{"formula": "Ni7Ge", "sg": "P-6m2", "xc": "DFT-r2SCAN", "states at the Fermi level per eV per atom of its element (Ni 3d)": 1.39, "states at the Fermi level per eV per atom of its element (Ge 4s)": 0.048, "states at the Fermi level per eV per atom of its element (Ge 4p)": 0.26}